amorphous In-Ga-Zn oxide (In:Ga:Zn = 2:1:1), O atom (bonded to 2 In and 2 Zn; 3.52 Å from the defect) at an O vacancy with one H 2.6 Å away (charge -1; as H on metal; the missing O was bonded to 2 In and 2 Zn; the metals nearest to the vacant site are Zn at 1.6 Å, In at 1.9 Å, In at 2.1 Å, Zn at 2.5 Å and Zn at 3.5 Å) / HSE06 on r2SCAN geometries (remark: such values missed their lab check; a learned potential made the glass; metals trap two of the electrons, and in HSE06 such forms are almost never as stable as charge +1) / quadrupole coupling C_Q of ¹⁷O -2.78 MHz